compound; symmetry; functional; volume [Å³ per atom]
Pd12InSn2; I4/m; PET-OMAD-S (machine-learned potential); 15.4